DFT results

Formula, Symmetry, System, Method, Lattice constant a [angstrom], c lattice constant [angstrom], Mass density [g/cc], Average nearest-neighbour interatomic distance [angstrom], Smallest first-neighbour distance of carbon [angstrom], Longest center-to-vertex distance in the C coordination polyhedron [angstrom]
C1 Ge6 Si3, R3m, -1.2% equibiaxial strain in (0001), r2SCAN, 3.781, 47.09, 4.548, 2.268, 1.989, 1.989